Computed values

At the hybrid DFT (HSE06) level, the In–H complex (In_Ga–H_i) in beta-gallium oxide [C2/m, No. 12] (remark: at or just beyond a band edge in HSE06) shows an E(-1/+1) - E_VBM of 4.36 eV and an E_CBM - E(-1/+1) of -0.18 eV.
According to hybrid DFT (HSE06), substitutional N on the S site in Mg2HgS3 [Fdd2, No. 43] (site 16b at 0 0.25 0.37) has an E(+2/+3) - E_VBM of 0.25 eV, an E_CBM - E(+2/+3) of 2.50 eV, an E(+1/+2) - E_VBM of 0.69 eV, an E_CBM - E(+1/+2) of 2.06 eV, an E(-1/+1) - E_VBM of 0.93 eV and an E_CBM - E(-1/+1) of 1.82 eV.
At the r2SCAN+rVV10 with HSE06 band edges level, a Pt vacancy in 1T-platinum disulfide (remark: further charges may be stable) shows an E(0/+2) - E_VBM of 0.05 eV, an E_CBM - E(0/+2) of 1.18 eV, an E(-2/0) - E_VBM of 0.87 eV and an E_CBM - E(-2/0) of 0.35 eV.
According to r2SCAN with HSE06 band edges, a native Y interstitial in hexagonal yttrium oxysulfide [P-3m1, No. 164] has an E(+2/+3) - E_VBM of 2.44 eV, an E_CBM - E(+2/+3) of 1.70 eV, an E(+1/+2) - E_VBM of 2.71 eV, an E_CBM - E(+1/+2) of 1.43 eV, an E(0/+1) - E_VBM of 3.71 eV and an E_CBM - E(0/+1) of 0.43 eV.
According to PBE0, the C–Mg complex (C_O–Mg_Hf) in m-hafnium oxide (remark: the host may rearrange around C_O–Mg_Hf(+4); C_O–Mg_Hf(+4) may not be converged) has an E(+2/+4) - E_VBM of 2.81 eV.
According to hybrid DFT (HSE06), the Zr–Zr complex (Zr_Sc–Zr_Sc) in bixbyite scandium oxide has an E(0/+2) - E_VBM of 4.73 eV, an E_CBM - E(0/+2) of 0.96 eV, an E(-1/0) - E_VBM of 5.51 eV, an E_CBM - E(-1/0) of 0.19 eV, an E(-2/-1) - E_VBM of 5.60 eV and an E_CBM - E(-2/-1) of 0.10 eV.
According to DD-RSH-CAM, Hf on Al's site in wurtzite AlN [P63mc] (remark: further charges may be stable) has an E(0/+1) - E_VBM of 5.62 eV, an E_CBM - E(0/+1) of 0.85 eV, an E(-1/0) - E_VBM of 6.27 eV and an E_CBM - E(-1/0) of 0.20 eV.
According to r2SCAN with HSE06 band edges, substitutional Al on the Si site in BaGa2Si2O8 [C2/c, No. 15] (site 8f at 0.14 0.07 0.9) (remark: further charges may be stable) has an E(0/+2) - E_VBM of 0.78 eV, an E_CBM - E(0/+2) of 5.22 eV, an E(-1/0) - E_VBM of 1.30 eV and an E_CBM - E(-1/0) of 4.70 eV.
According to hybrid DFT (HSE06), substitutional Li on the Sr site in SrBe2N2 [I4/mcm, No. 140] (remark: further charges may be stable) has an E(-1/0) - E_VBM of 0.39 eV and an E_CBM - E(-1/0) of 2.68 eV.
At the DD-RSH-CAM level, substitutional W on the Ta site in zinc tantalate [P4_2/mnm, No. 136] shows an E(0/+1) - E_VBM of 3.49 eV, an E_CBM - E(0/+1) of 1.97 eV, an E(-1/0) - E_VBM of 4.30 eV, an E_CBM - E(-1/0) of 1.16 eV, an E(-2/-1) - E_VBM of 4.41 eV and an E_CBM - E(-2/-1) of 1.05 eV.
According to DD-RSH-CAM, Ta on the Nb site in Li2TaNbO6 [R3, No. 146] (remark: further charges may be stable) has an E(0/+4) - E_VBM of 1.72 eV and an E_CBM - E(0/+4) of 4.59 eV.
According to r2SCAN with HSE06 band edges, the H interstitial in CdZn3S4 [P-43m, No. 215] has an E(-1/+1) - E_VBM of 2.15 eV and an E_CBM - E(-1/+1) of 0.79 eV.
At the hybrid DFT (HSE06) level, a Zn vacancy in Zn4P6ON12 [I-43m, No. 217] shows an E(-1/+2) - E_VBM of 0.76 eV, an E_CBM - E(-1/+2) of 3.88 eV, an E(-2/-1) - E_VBM of 1.21 eV and an E_CBM - E(-2/-1) of 3.43 eV.
According to r2SCAN with HSE06 band edges, a Rh vacancy in Sr2RhSbO6 [P2_1/c, No. 14] (remark: further charges may be stable) has an E(-3/-2) - E_VBM of 0.74 eV and an E_CBM - E(-3/-2) of 1.29 eV.
According to hybrid DFT (HSE06), Al on Si's site next to interstitial H in 4H-SiC [P63mc] has an E(-2/0) - E_VBM of 2.59 eV and an E_CBM - E(-2/0) of 0.55 eV.
At the hybrid DFT (HSE06) level, C on Sb's site in Mg3Sb2 [P-3m1] shows an E(-1/0) - E_VBM of 0.00 eV and an E_CBM - E(-1/0) of 0.62 eV.
At the r2SCAN with HSE06 band edges level, substitutional F on the O site in Na2Ca3Si6O16 [P-1, No. 2] (site 2i at 0.12 0.74 0.86) shows an E(-1/+1) - E_VBM of 4.23 eV and an E_CBM - E(-1/+1) of 1.86 eV.
At the DD-RSH-CAM level, the H interstitial in Hg3CdS4 [Pmn2_1, No. 31] shows an E(0/+1) - E_VBM of 1.12 eV and an E_CBM - E(0/+1) of 0.00 eV.
At the DD-RSH-CAM level, Te vacancy in Ag2InGaTe4 [I-4] shows an E(0/+2) - E_VBM of 0.34 eV, an E_CBM - E(0/+2) of 1.07 eV, an E(-1/0) - E_VBM of 0.89 eV, an E_CBM - E(-1/0) of 0.52 eV, an E(-2/-1) - E_VBM of 1.00 eV and an E_CBM - E(-2/-1) of 0.41 eV.
According to DD-RSH-CAM, O vacancy in tetragonal SrTiO3 [I4/mcm] (site 4a at 0 0 0.25) (remark: further charges may be stable; By its imaginary polar vibration the perfect crystal would distort at 0 K, and these numbers are for the undistorted form) has an E(+1/+2) - E_VBM of 4.31 eV, an E_CBM - E(+1/+2) of 0.00 eV, an E(0/+1) - E_VBM of 4.31 eV and an E_CBM - E(0/+1) of 0.00 eV.
At the r2SCAN with HSE06 band edges level, substitutional Ti on the Nb site in CuNbS3 [Pnma, No. 62] shows an E(-1/0) - E_VBM of 0.04 eV and an E_CBM - E(-1/0) of 0.97 eV.
At the DD-RSH-CAM level, N vacancy in C4H6N8S2 [P21/c] (remark: further charges may be stable) shows an E(0/+1) - E_VBM of 0.20 eV, an E_CBM - E(0/+1) of 6.18 eV, an E(-1/0) - E_VBM of 5.12 eV and an E_CBM - E(-1/0) of 1.26 eV.
At the hybrid DFT (HSE06) level, Bi on Pb's site in Pb2ZrTiO6 [R3m] (site 3a at 0 0 0.5) shows an E(0/+1) - E_VBM of 3.20 eV and an E_CBM - E(0/+1) of 0.70 eV.
At the r2SCAN with HSE06 band edges level, a native H interstitial in Rb4Mg3H10 [Cmce, No. 64] shows an E(-1/+1) - E_VBM of 2.66 eV and an E_CBM - E(-1/+1) of 1.80 eV.
According to r2SCAN with HSE06 band edges, substitutional P on the Si site in La3AgSiS7 [P6_3, No. 173] (remark: further charges may be stable) has an E(-1/+1) - E_VBM of 2.23 eV, an E_CBM - E(-1/+1) of 0.57 eV, an E(-3/-1) - E_VBM of 2.61 eV and an E_CBM - E(-3/-1) of 0.19 eV.
According to r2SCAN with HSE06 band edges, Mg on Y's site in Y3BiO7 [P-1] (site 2i at 0.46 0.99 0.25) has an E(-1/0) - E_VBM of 1.02 eV and an E_CBM - E(-1/0) of 2.03 eV.
At the r2SCAN+rVV10 with HSE06 band edges level, a native Sb interstitial in aluminum antimonide (remark: further charges may be stable) shows an E(+1/+3) - E_VBM of 0.22 eV, an E_CBM - E(+1/+3) of 1.54 eV, an E(0/+1) - E_VBM of 0.62 eV, an E_CBM - E(0/+1) of 1.14 eV, an E(-1/0) - E_VBM of 0.86 eV and an E_CBM - E(-1/0) of 0.90 eV.
According to hybrid DFT (HSE06), substitutional La on the Sr site in strontium stannate [Imma, No. 74] (remark: further charges may be stable; The perfect crystal gains by a distortion that a defect or a carrier set off in another calculation, so it is probably unstable at 0 K, and these numbers are for the undistorted form) has an E(0/+1) - E_VBM of 3.45 eV and an E_CBM - E(0/+1) of 0.02 eV.
According to hybrid DFT (HSE06), substitutional N on the O site in Ba2Nb2O7 [Cmc2_1, No. 36] (site 4a at 0 0.15 0.98) has an E(+2/+3) - E_VBM of 1.20 eV, an E_CBM - E(+2/+3) of 3.06 eV, an E(-1/0) - E_VBM of 1.88 eV and an E_CBM - E(-1/0) of 2.38 eV.
According to r2SCAN with HSE06 band edges, a S vacancy in zinc-blende beryllium sulfide has an E(+1/+2) - E_VBM of 2.11 eV, an E_CBM - E(+1/+2) of 1.98 eV, an E(0/+1) - E_VBM of 2.32 eV and an E_CBM - E(0/+1) of 1.77 eV.
According to r2SCAN with HSE06 band edges, substitutional F on the O site in Lu6Ge4O17 [P2/c, No. 13] (site 4g at 0.49 0.42 0.61) has an E(-1/+1) - E_VBM of 4.29 eV and an E_CBM - E(-1/+1) of 1.09 eV.
According to r2SCAN with HSE06 band edges, O on the S site in lanthanum copper oxysulfide [P4/nmm, No. 129] has an E(-2/0) - E_VBM of 1.84 eV and an E_CBM - E(-2/0) of 1.05 eV.